Computed values

Calculations on orthorhombic CoGa2O6 (Pnnm) with PBEsol yield a heat of formation of -1.23 eV/atom.
Calculations on GePb6C6Sn (R3m) with r2SCAN yield a heat of formation of 1.19 eV/atom.
Calculations on rhombohedral IrCo4Pt2 (R3m) with PBEsol yield a heat of formation of 0.06 eV/atom.
Calculations on C5H4N2O3Te2 (P-1) with HSE06+D3(BJ) yield a heat of formation of -0.23 eV/atom.
With r2SCAN, we obtain for tetragonal Y2BiO2 (I4/mmm) a heat of formation of -2.96 eV/atom.
With N12, we obtain for cubic NiCuGaAl (F-43m) a heat of formation of -0.39 eV/atom.
With BLYP, we obtain for monoclinic Mg2Cd3ZnS6 (P2/m) (remark: doubtful: it includes the strain energy of another functional's geometry) a heat of formation of -0.77 eV/atom.
Calculations on tetragonal Sc5Ru4In (P4/mmm) with HSE06 yield a heat of formation of -0.74 eV/atom.
With r2SCAN, we obtain for HfZrTaSe6 (Cm) (remark: doubtful: it includes the strain energy of another functional's geometry) a heat of formation of -1.32 eV/atom.
Calculations on trigonal TiV3In2C2 (P3m1) with RPA@r²SCAN yield a heat of formation of -0.48 eV/atom.
With r²SCAN+rVV10, we obtain for orthorhombic TiNiGe4 (F222) a heat of formation of -0.03 eV/atom.
With rMS-RPBEl, we obtain for Fe4CuAl5 (P4/mmm) (remark: doubtful: it includes the strain energy of another functional's geometry) a heat of formation of -0.29 eV/atom.